| Compound | Space group | Method | Permittivity at 633 nm (ε1) | Permittivity at 633 nm (ε2) |
|---|---|---|---|---|
| Au$_{3}$Zn$_{7}$ | C2/m | r²SCAN | -25 | 18 |
| Ba$_{2}$Pd$_{2}$Al | Fdd2 | r²SCAN | -4.7 | 11 |
| LaSn$_{2}$Se$_{4}$ | Cmcm | r²SCAN+rVV10 | 17 | 7.6 |
| Sr$_{3}$Au$_{2}$ | P4/mbm | r²SCAN | -10 | 8.5 |
| Ba$_{10}$As$_{4}$O$_{3}$ | I4/mmm | r²SCAN+rVV10 | 7.4 | 1.4 |
| Sr$_{9}$Tl$_{4}$H | I4/m | r²SCAN | -3.7 | 13 |
| Zr$_{3}$NiIrPdAl$_{3}$ | P-6 | r²SCAN | 6.1 | 26 |
| Sr$_{2}$NiCu$_{3}$ | Fmmm | r²SCAN | -2.2 | 13 |
| BaSr$_{2}$Au$_{6}$ | P6/mmm | r²SCAN | -1.5 | 13 |
| Y$_{6}$Zn$_{2}$Bi | Immm | r²SCAN | -1.8 | 15 |
| MoFe$_{4}$Pt | F-43m | r²SCAN | 2.8 | 30 |
| Ca$_{2}$MgRh$_{5}$Si$_{2}$ | P4/mbm | r²SCAN | -4.7 | 17 |
| SrPd$_{2}$In$_{2}$ | C2/m | r²SCAN | -11 | 13 |
| La$_{4}$RuSeS$_{2}$ | P2/m | r²SCAN+rVV10 | 7.1 | 8.1 |
| Nb$_{2}$VRu$_{3}$ | Pmma | r²SCAN | 7.8 | 39 |
| BaZn$_{3}$Sn$_{3}$ | R-3m | r²SCAN | 5.1 | 21 |
| LaPdAlN | P4/nmm | r²SCAN | 0.42 | 5.9 |
| CaPd$_{4}$Ge$_{2}$ | P4$_{2}$/mnm | r²SCAN | -11 | 16 |
| La$_{2}$Pd$_{4}$AgSi$_{3}$ | P-4m2 | r²SCAN | -1.4 | 11 |
| Ce$_{3}$UO$_{8}$ | R-3m | r²SCAN+U | 6.3 | 0.26 |
| SrAgSi | P-6m2 | r²SCAN | -4.4 | 15 |
| NbPd6Au | P4/mmm | r²SCAN | -6.7 | 43 |
| Au$_{2}$TeSe | Cm | r²SCAN+rVV10 | 2.7 | 19 |
| Pd$_{4}$Au$_{3}$Sb$_{2}$ | C2/m | r²SCAN | -6.2 | 17 |